Computed values

When orthorhombic Si2C3 (Imma) (biaxial ε∥ = +2.4%, (010) plane) is calculated with GFN1-xTB (tight binding), the strain energy is 27.15 meV atom⁻¹ and the half-trace of the in-plane stress tensor (compression negative) is 15.36 GPa.